{"compound": "Li₂MgHfSe₄", "space_group": "P2/m", "method": "DFT (r2SCAN)", "r2SCAN band gap without spin-orbit coupling [eV]": 1.11}